- rhombohedral Si<sub>2</sub>CGe(11-20) slab in R3m, d<sub>slab</sub> = 6.9 Å: DFT (PBE) surface energy 0.53 J/m²
- trigonal ZnHgMgTe<sub>3</sub>(11-20) slab in P3m1, d<sub>slab</sub> = 9.0 Å: PET-OMat-S (machine-learned potential) surface energy 0.18 J/m²
- tetragonal PdSi(110) slab in P4/nmm, d<sub>slab</sub> = 9.6 Å: SevenNet-0 (machine-learned potential) surface energy 0.51 J/m²
- tetragonal ordered Ga<sub>0.5</sub>Al<sub>0.5</sub>N(110) slab in P4/mmm, d<sub>slab</sub> = 4.1 Å: DFT (PBE) (remark: doubtful: it includes the strain energy of another functional's geometry) surface energy 0.92 J/m²
- orthorhombic WNb(010) slab in Cmmm, d<sub>slab</sub> = 20.5 Å: DFT (PBE) surface energy 2.65 J/m²
- Au(111) slab, d<sub>slab</sub> = 9.4 Å: PET-OMat-S (machine-learned potential) surface energy 0.64 J/m² [lab value: Au (fcc, Fm-3m): mean surface energy = 1.4 J/m² (solid surface tension)]
- rhombohedral TiTaCAl(11-20) slab in R3m, d<sub>slab</sub> = 9.2 Å: DFT (PBE) surface energy 2.51 J/m²
- orthorhombic TiSi(010) slab in Cmmm, d<sub>slab</sub> = 6.3 Å: PET-MAD-S 1.6 (machine-learned potential) surface energy 1.28 J/m²